Calculated properties

Q: What does HSE06 hybrid DFT give for Sr3SnSe [Pm-3m]?
A: The calculated direct band gap is 0.340 eV.

Task: estimate the PET-OMat-S (machine-learned potential) result for Ta4V [I4/m].
Answer: elastic stiffness coefficient c44 29.99 GPa, ν_H 0.415, longitudinal sound speed in the polycrystalline material 3.922 km/s, polycrystalline transverse sound velocity 1.492 km/s and Debye characteristic temperature from elastic data 194.5 K

Task: estimate the SevenNet-0 (machine-learned potential) result for monoclinic AlAu3Pd3Ni [C2/c, monoclinic].
Answer: ΔH_f -0.31 eV atom⁻¹

Q: What does PET-OMat-S (machine-learned potential) give for tetragonal Zn4PbSSe4 [I-4m2, tetragonal] (remark: without LO-TO splitting)?
A: The top zone-centre optical mode is 276 cm^-1.

Q: What does DFT (PBEsol) give for tetragonal Au2La3 [I4/mmm, tetragonal]?
A: The minimum optical phonon frequency ω_min at the Γ point (imaginary modes negative) is 37.10 cm^-1.

Task: estimate the r2SCAN meta-GGA result for tetragonal ZnSnPbSe3 [I4mm, tetragonal] (under an applied pressure of 4 GPa).
Answer: calculated bandgap energy 0.00 eV

Q: What does r2SCAN meta-GGA give for rhombohedral Ni6SrBa [R-3m, rhombohedral] (under an applied pressure of 2 GPa)?
A: The change in cell volume is -2.448 %.

Task: estimate the DFT (PBEsol) result for tetragonal Ga5Mn2 [P4/mbm, tetragonal] (+3.6% biaxial strain parallel to (110)).
Answer: a-axis lattice constant 8.736 Å, cell parameter along the c axis 2.744 Å, mass density 7.282 g/cm3, mean nearest-neighbor separation 2.603 Å, shortest Ga–neighbor distance in the first coordination shell 2.557 Å and largest Ga–ligand distance in the first coordination shell 2.913 Å
Measurements on unstrained Ga5Mn2 (κ, Hg5Mn2 type, P4/mbm) find a = 8.8, c = 2.69 Å.

Q: What does r2SCAN meta-GGA give for orthorhombic SnIn3Au2Ag10 [Pmmm, orthorhombic] (remark: doubtful)?
A: The electronic DOS in a window of about ±0.4 eV centered on the Fermi energy is 0.333 states/eV per atom.

Q: What does r2SCAN meta-GGA give for tetragonal MgBeGe2As4 [I-42m, tetragonal]?
A: The ΔH_f is -0.26 eV atom⁻¹.

Q: What does DFT (PBEsol) give for tetragonal SnAuCo2 [P4/mmm, tetragonal] (+1% biaxial strain parallel to (100))?
A: The magnetic moment is 0.31 Bohr magnetons per atom.

Q: What does DFT (PBEsol) give for tetragonal SnNiY2O6 [P4/mmm, tetragonal]?
A: The electronic DOS in a window of about ±0.2 eV centered on the Fermi energy is 0.198 states/eV per atom and the spin polarization near the Fermi level is 14.47 %.

Task: estimate the HSE06 hybrid DFT result for Zr3NiLiCuAl3 [P-62c].
Answer: calculated bandgap energy 0.00 eV

Q: What does PBEsol+DMFT give for tetragonal AuFeY2 [P4/mmm, tetragonal] (+0.75% biaxial strain parallel to (001))?
A: The calculated bandgap energy is 0.00 eV.

Task: estimate the DFT (PBEsol) result for Mg2ScPd9 [R-3m] (at 12 GPa).
Answer: V/N 15.5 Å³ per atom

Task: estimate the PBEsol+U+SOC result for tetragonal MnGe4Te5 [I4, tetragonal] (remark: not the ground state).
Answer: magnetic moment 0.50 Bohr magnetons per atom